First-principles data

crystal; case; method; remark; mean ICOHP per Cl–La bond, added Cl with 2 La neighbours [eV]; ICOBI bond index of the Cl–La bonds, averaged over added Cl with La coordination number 2
restructured hexagonal La2O3(0001) surface, hydroxylated with OH groups, onto which 5.0 HCl per nm² have been adsorbed; surface area of 1.20 nm² per cell; r²SCAN+rVV10; "a rebuilt layer, which a real surface needn't reach; from a provisional projection"; -2.83; 0.45